Calculated properties

MoSi2 [I4/mmm, no. 139], freestanding 0.78 nm thick membrane with (001) surface orientation, made, 6 atomic layers, both faces Si-terminated and cut 1.29 Å above the next Mo layer, with 9.7 Cl atoms/nm² adsorbed in an ordered layer on the top face, 300 K, current along [010]
functional: PBEsol on rescaled r2SCAN geometries
remark: not checked against measurements; the adsorbed atoms are so close that they probably repel and overlap
conductance per unit width in the ballistic limit (Fermi energy shifted by -0.2 eV): 5.37 G₀/nm
conductance per unit width in the ballistic limit (Fermi energy shifted by -0.1 eV): 5.10 G₀/nm
conductance per unit width in the ballistic limit (Fermi energy shifted by +0.1 eV): 7.92 G₀/nm
conductance per unit width in the ballistic limit (Fermi energy shifted by +0.2 eV): 5.61 G₀/nm

adsorbed H atom on CH3C-precovered Ir(111), CH3C precoverage 5.8 × 10¹⁴ cm⁻², 1.03 nm² cell
functional: optB88-vdW//rev-vdW-DF2
remark: the same calculation in rev-vdW-DF2 missed its lab check on clean surfaces
formation energy relative to H2(g): -0.37 eV
coverage-induced change in adsorption energy from the clean surface (positive if weaker): 0.10 eV

a-Al2O3 (7.2 OH/nm²), full inhibitor layer of pyridine (bound by pyridine → pyridine*), 1.11 nm² cell, 0.9 molecules per nm²
functional: transition-state theory on HSE06-D3(BJ)//r2SCAN+rVV10
remark: r2SCAN+rVV10 missed its lab check on layers' densities and losses; one more molecule would fit; one patch of a glass that a learned potential made; the slab has a lower form
log10 of the molecular desorption rate constant in s⁻¹ at 150 °C: 1.6
log10 of the molecular desorption rate constant in s⁻¹ at 250 °C: 4.6
log10 of the molecular desorption rate constant in s⁻¹ at 350 °C: 6.6
log10 of the molecular desorption rate constant in s⁻¹ at 450 °C: 8.0

methyl-terminated amorphous SiO2 with residual OH (2.8 Si-CH3 and 1.4 OH per nm²), a model of SiOCH, reaction O-H* + Hf(NEtMe)4 → O-Hf(NEtMe)3* + HNEtMe (Hf(NEtMe)4 = tetrakis(ethylmethylamido)hafnium), 1.45 nm² cell, gas at 10 Pa
functional: transition-state theory on rev-vdW-DF2//r2SCAN+rVV10
remark: not checked against measurements; an upper limit; one patch of a glass that a learned potential made; the slab may have a lower form
Arrhenius desorption energy E_des of the gaseous product, T = 250 °C: 0.81 eV
log10 of the first-order rate constant for desorption of the gaseous product in s⁻¹ at 250 °C: 9.8

(111) facet of NiSi, Ni/Si-terminated, with adsorbed CO, 1.16 nm² cell
functional: rev-vdW-DF2
remark: not checked against measurements; the surface itself rearranges; at best metastable in rev-vdW-DF2; a forced packing, past saturation
E_ads per adsorbate at 12.1 nm⁻² (average, negative = bound): -0.57 eV

amorphous gallium-zinc oxide (1:2 Ga:Zn), Zn atom (bonded to 4 O; 3.14 Å from the defect) at interstitial H (charge -1; as a hydroxyl; nearest metals Ga at 2.3 Å, Ga at 2.5 Å, Ga at 2.6 Å, Zn at 3.1 Å and Zn at 3.1 Å)
functional: HSE06 on r2SCAN geometries
remark: such values missed their lab check; a learned potential made the glass; metals trap two of the electrons, and in HSE06 such forms are almost never as stable as charge +1
electric quadrupole interaction constant C_Q(⁶⁷Zn): -16.3 MHz

bare (110) face of tungsten, (dimethylamino)dimethyl(octyl)silane adsorbed, 1.48 nm² cell, gas at 10 Pa
functional: transition-state theory on rev-vdW-DF2//r2SCAN+rVV10
remark: this method missed its lab check on desorption; crowded by its periodic images
log₁₀ of the equilibrium fractional surface coverage of the undissociated molecule at 250 °C, reactions excluded: 0.0

adsorbed (CH3)3CN on Si-terminated TaSi2(10-12)
functional: r2SCAN+rVV10//rev-vdW-DF2
remark: the same calculation in rev-vdW-DF2 missed its lab check
formation energy referenced to gas-phase CH4, NH3 and H2: 1.88 eV

Cu [Fm-3m, no. 225], O interstitial (O_i), most stable site, O next to 6 Cu, O taken from H2O with release of H2
functional: r2SCAN+rVV10 on rescaled r2SCAN geometries
remark: the same calculation in r2SCAN missed its lab check on heats of solution
heat of solution without zero-point correction: 2.53 eV
heat of solution with the ZPE correction calculated in r2SCAN: 2.31 eV

gas-phase reaction Ga(Me-amd) + H2O → Ga(OH) + HMe-amd, Me-amd: N,N'-dimethylacetamidinato
functional: ωB97M-V//PBE0-D3(BJ)
remark: not checked against measurements
ΔH_298K for the reaction: -11.7 kJ/mol
Gibbs free energy of reaction at 298 K and 1 bar: -14 kJ/mol
Gibbs free energy of reaction at 500 K and 1 bar: -17 kJ/mol
Gibbs free energy of reaction at 700 K and 1 bar: -20 kJ/mol

gaseous SiBr3⁻, singlet, anion of: tribromosilyl radical
functional: ωB97X-D3(BJ)
E_ZPE: 0.083 eV

the reaction Ti(N(CH3)2)Cl* → TiCl* + N(CH3)2* on Si-terminated C49-TiSi2(021) (axes a < c < b)
functional: optB88-vdW//rev-vdW-DF2
remark: this method puts whole depositions too far uphill
ΔEr (each adsorbed species calculated separately): -0.20 eV

MoF2 adsorbed on Mo(110) precovered with 10.7 C per nm², 1.12 nm² cell
functional: rev-vdW-DF2
remark: the surface itself rearranges; the layer rearranges into a higher form than its reference, and a lower one may exist; the layer has a lower arrangement that the search missed; may include a further rebuilding of the surface
total net Bader charge summed over the adsorbate atoms: -0.27 e
ΔWF on adsorption: -0.32 eV
highest adsorbate normal-mode frequency (harmonic approximation): 426 cm-1

gaseous NiCl2(thf), thf: tetrahydrofuran
functional: PBE0-D3(BJ)
R(Ni-Cl), central atom-ligand: 2.122 Å
R(Ni-O), central atom-ligand: 1.989 Å
IAO atomic charge at the Ni center: 1.19 e
atoms-in-molecules (AIM) charge of the central Ni atom: 1.15 e

S adatom on freestanding monolayer 1T-ZrS2
functional: r2SCAN+rVV10 + spin-orbit coupling
remark: one charge is never the lowest in HSE06 (negative U); such values missed their lab check
(−/0) thermodynamic transition level above the valence band edge: 2.05 eV
(−/0) thermodynamic transition level below the conduction band edge: -0.56 eV
(0/-1) transition level referenced to vacuum: -4.71 eV
(2−/−) thermodynamic transition level above the valence band edge: 1.09 eV
(2−/−) thermodynamic transition level below the conduction band edge: 0.40 eV
(-1/-2) transition level referenced to vacuum: -5.66 eV

indium-doped 4H-SiC (P6_3mc) containing 1.0×10²¹ cm⁻³ of substitutional In_C (2.08% of that sublattice), periodic array of neutral dopants, site beside 4 Si (hexagonal), at the undoped r2SCAN lattice, site symmetry 3m, no spin-orbit coupling
functional: HSE06 on r2SCAN geometries
remark: not checked against measurements; another form is close in energy, and other methods may prefer it
calculated mean energy of the lowest minority-spin impurity band in the gap (above the valence band edge): 1.40 eV
calculated bottom of the lowest minority-spin impurity band in the gap (above the valence band edge): 1.34 eV
calculated top of the lowest minority-spin impurity band in the gap (above the valence band edge): 1.41 eV
filling of the lowest minority-spin impurity-derived band between the VBM and CBM: 100 %
share on In of the lowest minority-spin impurity band in the gap: 31 %
contribution from atoms neighbouring the In impurity to the lowest-lying minority-spin defect band in the gap: 26 %

clean (100)-oriented TiN surface, reaction [C4H7O]* + Ru(PhEt)(Et-chd) → [C4H7O]Ru(PhEt)* + Et-chd (Ru(PhEt)(Et-chd) = (1-ethyl-1,4-cyclohexadiene)(ethylbenzene)ruthenium) at a full inhibitor layer of butanal (bound by butanal → C4H7O* + ½ H2; 5.6 per nm²), less one molecule per cell,, 1.78 nm² cell
functional: rev-vdW-DF2//r2SCAN+rVV10
remark: not checked against measurements; the separated products may be too high
reaction energy from the separated reactants to the separated products: 2.17 eV

substrate-free Hf0.5Zr0.5O2 film 7 cation layers thick, cut parallel to the (110) plane of the monoclinic P21/c crystal, Hf and Zr in alternate planes, bare
functional: PBEsol on r2SCAN+rVV10 geometries
remark: not checked against measurements
E_surf (mean of both faces): 1.6 J/m^2
total energy relative to the bulk m-phase (P21/c): 557.7 meV per cation
parent bulk phase energy with the monoclinic (P21/c) bulk set to zero: 0.1 meV per cation
absolute vacuum-level difference between the two surfaces: 0.14 eV

non-crystalline Si3N4 with 4.3 surface NH2 and 4.3 surface NH per square nanometer, reaction N-H* + Si(nPr)Cl3 → N-Si(nPr)Cl2* + HCl (Si(nPr)Cl3 = trichloro(propyl)silane), 1.16 nm² cell
functional: ωB97M-V//r2SCAN+rVV10
remark: r2SCAN+rVV10 missed its lab check on barriers; its edge-sharing tetrahedra may be unusually reactive; one patch of a glass that a learned potential made; the slab has a lower form
transition-state energy relative to the adsorbed state: 0.50 eV
ΔE‡ relative to the separated reactants: -0.25 eV

monoclinic (P21/c) ZrO2 with Ce on 6.25% of cation sites, the dopants filling adjacent cation planes in turn, normal to the polar phase's b axis, stress-free, Zr30Ce2O64 cell
functional: HSE06 on r2SCAN+rVV10 geometries
remark: not checked against measurements
energy relative to the polar orthorhombic Pca2_1 phase: -49.1 meV per formula unit

gaseous Cu(C2H4), name: (ethylene)copper
functional: r2SCAN-D4//ωB97X-D3(BJ)
remark: not checked against measurements
first vertical ionization energy: 6.68 eV
adiabatic ionisation energy: 6.08 eV
EA_vert: 0.50 eV
adiabatic electron affinity (AEA) with the anion as a loose complex of fragments: 0.91 eV
vertical electron detachment energy of the weakly bound anionic fragment complex: 1.34 eV

gas-phase reaction Hf(CH3O)3Cp + SiH(OSiH3)3 → Hf(Si(OSiH3)3)(CH3O)2Cp + CH3OH, second reactant: a molecular model of a hydride; surface modeled: silica
functional: ωB97X-D3(BJ)
ΔrS(298 K, 1 bar): -32.8 J/(mol K)
reaction zero-point energy change ΔE_ZPE: 5.6 kJ/mol

amorphous HfO2 with 6.7 OH per nm², surface Hf atom (bonded to 7 O; 2.6 Å below the adsorbate-free surface's top heavy atom) beside intact adsorbed Sn(NMe2)4, coverage 0.84 per nm²
functional: HSE06 ΔSCF on r2SCAN+rVV10 geometries
remark: its lab check passed, but had no case like this; one small patch, and a learned potential made the glass; its calibration, in a metal, may not carry over; at best metastable, as a reacted form is lower; a bond of the surface opens; less sure for a transition metal in a compound
Hf 4f7/2 BE (vs. E_vac of the adsorbate-free surface, one-point calibration to experiment): 21.13 eV

the gas-phase reaction HfCp2Me2 + H2O → HfCpMe2(OH) + CpH
functional: PBE0-D3(BJ)
imaginary frequency of the transition state (absolute value): 1016 cm-1
d(O-H) of the breaking bond in the transition state: 1.313 Å
d(Hf-C) of the breaking bond in the transition state: 3.763 Å
dTS(C-H), forming bond: 1.329 Å
dTS(Hf-O), forming bond: 2.080 Å

bare (0001) face of ruthenium, reaction HfCp2Cl2 → C10H9Cl2Hf* + H* (by C-H scission; HfCp2Cl2 = dichlorobis(cyclopentadienyl)hafnium) at a full inhibitor layer of aniline (bound by aniline → C6H6N* + ½ H2; 1.9 per nm²), 1.57 nm² cell
functional: r2SCAN+rVV10
d(C–H) of the reacting pair at the TS: 1.48 Å
d(H–Ru) of the reacting pair at the TS: 1.65 Å
d(C–Ru) of the reacting pair at the TS: 2.11 Å

adsorbate-free Co (0001) facet, C atom (in CH3; bonded to 3 H, and to 3 Co of the surface; one of 2 alike) of reacted InMe3 (split into CH3In (on Co) and 2 × CH3 (on Co)), coverage 1.19 per nm²
functional: RPBE ΔSCF on r2SCAN+rVV10 geometries
remark: not checked against measurements; other products may be lower
EB(C 1s) + Φ(adsorbate-free surface) − EB(C 1s, C bonded to 3 H and In in gas-phase InMe3): -0.58 eV

reactant complex of the gas-phase protolysis Rh(acac)(cod) + N2H4 → Rh(NH2NH)(cod) + Hacac, singlet; Hacac: acetylacetone (enol), acac: acetylacetonate, cod: 1,5-cyclooctadiene
functional: ωB97X-D3(BJ)
molar entropy at 298 K and 1 bar referenced to the isolated reactants: -146.5 J/(mol K)
sum of Hirshfeld atomic charges Σq over the fragment from reactant 1: 0.06 e

perovskite CaTiO3 with 1 Sc for Ti and 1 Nb for Ti in 8 formula units, lowest arrangement found, stress-free, space group P1, pseudocubic axes a ≤ b ≤ c, single domain at 0 K and fixed strain
functional: LDA
remark: the same calculation in r2SCAN+rVV10 missed its lab check; the cell is polar, so this may be a frozen ferroelectric's response; r2SCAN+rVV10 overestimates undoped CaTiO3's permittivity
average static permittivity ⟨εs⟩: 188
total (electronic + ionic) dielectric constant along a: 161
static dielectric constant along b: 176
c-axis static dielectric constant: 226

freestanding ZrO2 membrane with (111) faces and 6 cation layers, derived from the polar oIII polymorph (Pca2_1), polar axis c, 1×2 cell, with 2 × (OH⁻ added on the positive face and H⁺ added on the negative face) per 92 Å² cell
functional: r2SCAN+rVV10
remark: not checked against measurements
average cation–OH bond length for 2-fold coordinated OH on the negative polar surface: 2.22 Å
⟨q_Bader⟩ for OH coordinated by 2 cations on the negative polar face: -0.71 e

c-In2O3, Cu substitutional on In (CuIn), charge -1, spin 1/2, on the In site with 6 O at a mean 2.19 Å, about C2 symmetry
functional: r2SCAN on HSE06 geometries
spin population summed over all Cu atoms: 0.68 electrons
spin population summed over all In atoms: 0.00 electrons
spin population summed over all O atoms: 0.33 electrons

amorphous In-Ga-Zn oxide (In:Ga:Zn = 10:1:1), O atom (bonded to 4 In; 3.90 Å from the defect) at an O vacancy holding one H (charge -1; as H on metal; the missing O was bonded to 3 In and 1 Zn; nearest metals In at 1.7 Å, In at 2.0 Å, In at 2.3 Å, In at 3.5 Å and In at 3.9 Å)
functional: r²SCAN
remark: such values missed their lab check; a learned potential made the glass; it may ionize in a larger cell; metals trap two of the electrons, and in HSE06 such forms are almost never as stable as charge +1
¹⁷O quadrupole coupling C_Q (eQV_zz/h): 1.62 MHz
EFG asymmetry parameter η: 0.83

displacement of one H2O from [Ag(CN)(H2O)] by CN⁻ to yield [Ag(CN)2]⁻ in water, ligand, in any protonation state: cyanide
functional: r2SCAN-D4/SMD//B3LYP-D4 with 12 explicit outer waters
remark: the same calculation in ωB97M-V/SMD missed its lab check; the method's mean absolute error on like measurements is 1.9 log units
binding constant expressed as log10 K at 25 °C: 10.1